| crystal | space group | case | theory | remark | result |
|---|---|---|---|---|---|
| WC-type ZrS | - | (10-10) plane strained biaxially by +1% | GFN1-xTB (tight binding) | - | lowest optical-branch frequency at the BZ center (negative for an imaginary mode) 164.8 cm⁻¹ |
| WPtRh | I4mm, #107 | - | HSEsol | - | theoretical energy gap 0.00 eV |
| Ni2AgCuIn2 | P3m1, #156 | (11-20) plane strained biaxially by -2% | SevenNet-l3i5 (machine-learned potential) | - | cell volume per atom 15.4 A^3/atom |
| SrHfO3 | Imma, #74 | - | GGA-PBEsol | without LO-TO splitting | highest-frequency Γ mode without LO–TO splitting 808 cm⁻¹ |
| HfRu2Ge | P4/mmm | - | PET-OMAD-S (machine-learned potential) | - | enthalpy of formation -0.62 eV atom⁻¹ |
| Sc2CH2 | P-3m1, #164 | (0001) plane strained biaxially by +1% | GGA-PBEsol | without LO-TO splitting | highest-frequency Γ mode without LO–TO splitting 1142 cm⁻¹ |
| InGa3PSb2As | Pmm2, #25 | uniaxial strain ∥ [001]: -3% | r²SCAN | - | cell volume per atom 26.2 A^3/atom |
| Ti2VSi2 | P4/mbm, #127 | [110] axis strained by +1%, remaining dimensions unchanged | GGA-PBEsol | without LO-TO splitting | highest-frequency Γ mode without LO–TO splitting 481 cm⁻¹ |